crystal & symmetry & theory & computed direct band gap [eV] \\
\hline
AuBaF & Pnma & HSE06 hybrid DFT & 0.97 \\